hexagonal barium metatitanate (P63/mmc); HSE06; net moment 0.00 μB/atom
NaCaTi2W2Co4GeAs5 (Pm); r²SCAN; net moment 0.00 μB/atom